| Compound | Space group | Method | Result |
|---|---|---|---|
| ZrZnGaAl | Pmmm | r2SCAN meta-GGA | electric field gradient (EFG) Vzz at aluminum nuclei 2.90 ×10²¹ V/m²; EFG asymmetry parameter η at the Al site 0.33; Al NQCC (absolute value) 10.3 MHz; position of the highest-frequency peak in the aluminum NQR spectrum 3.02 MHz |
| Cd₂TeSe | P-4m2, tetragonal | r2SCAN+rVV10 | electric field gradient (EFG) Vzz at cadmium nuclei -0.62 ×10²¹ V/m²; EFG asymmetry parameter η at the Cd site 0.11; electric field gradient (EFG) Vzz at tellurium nuclei 6.44 ×10²¹ V/m²; EFG asymmetry parameter η at the Te site 0.00; electric field gradient (EFG) Vzz at selenium nuclei -4.59 ×10²¹ V/m²; EFG asymmetry parameter η at the Se site 0.00 |